First-principles data

TaMoS2Se2, ultrathin sheet | r2SCAN meta-GGA | E_f: -0.96 eV atom⁻¹
BaPbZr2O6 (space group Cmmm) | MACE-MPA-0 (machine-learned potential) | E_f: -2.97 eV atom⁻¹
RuSb4 (space group P-1) | PET-OMAD-S (machine-learned potential) | E_f: -0.05 eV atom⁻¹
InGaPAs (space group Pmm2) | DFT (PBE) | E_f: -0.28 eV atom⁻¹
HfMoCN (space group P3m1) | DFT (PBE) | E_f: -0.62 eV atom⁻¹
intermetallic PdCuCo4 (space group P4/mmm) | DFT (PBE) | E_f: 0.73 eV atom⁻¹
InBN2 (space group Pmm2) | optB88-vdW (remark: doubtful: it includes the strain energy of another functional's geometry) | E_f: -0.07 eV atom⁻¹
Sr2SnTiO6 (strontium tin titanium oxide) (space group P4/mmm) | revTPSS (remark: doubtful: it includes the strain energy of another functional's geometry) | E_f: -2.72 eV atom⁻¹
SnZnSeTe (space group P4/mmm) | r2SCAN meta-GGA | E_f: -0.29 eV atom⁻¹
HfTi2SiO8 (space group C2/m) | PW91 (remark: doubtful: it includes the strain energy of another functional's geometry) | E_f: -3.05 eV atom⁻¹
intermetallic MnTa2W2Cr (space group C2/m) | DFT (PBE) | E_f: -0.03 eV atom⁻¹
ordered K0.5Na0.5I (space group R-3m) | r2SCAN meta-GGA | E_f: -1.70 eV atom⁻¹
CaCu3Zn2 (space group Cmmm) | PET-MAD-S 1.6 (machine-learned potential) | E_f: -0.23 eV atom⁻¹
RbZn2BO3H2 (space group R32) | r2SCAN meta-GGA | E_f: -1.47 eV atom⁻¹
intermetallic ScHf2Nb (space group Pmm2) | optB88-vdW (remark: doubtful: it includes the strain energy of another functional's geometry) | E_f: 0.08 eV atom⁻¹
InSbSe2Te (space group R3m) | PET-OMat-S+D3(BJ) (machine-learned potential) | E_f: -0.29 eV atom⁻¹
intermetallic PtHgIn (space group P3m1), P3m1 order with 33% unlike pairs | LAK (remark: doubtful: it includes the strain energy of another functional's geometry) | E_f: -0.18 eV atom⁻¹
Ni3Al (space group P-3m1) | DFT (PBE) | E_f: -0.16 eV atom⁻¹ [experiment: Ni3Al (cubic, Pm-3m): formation enthalpy = -153.1 kJ/mol (298 K)]
CdMgSTe (space group R3m) | DFT (PBE) | E_f: -0.82 eV atom⁻¹
MoCoSi2 (molybdenum cobalt silicide) (space group P4/mmm) | DFT (PBE) | E_f: -0.23 eV atom⁻¹
NaLiNb2O6 (space group R3) | vdW-DF (remark: doubtful: it includes the strain energy of another functional's geometry) | E_f: -2.74 eV atom⁻¹
HfTi2N2O (space group I4mm) | MACE-MPA-0 (machine-learned potential) | E_f: -2.03 eV atom⁻¹
ScPb2BiO6 (space group Fm-3m) | r2SCAN+rVV10 (remark: doubtful: it includes the strain energy of another functional's geometry) | E_f: -1.83 eV atom⁻¹
K6S2HCl (space group C2) | PET-OMat-S (machine-learned potential) | E_f: -0.97 eV atom⁻¹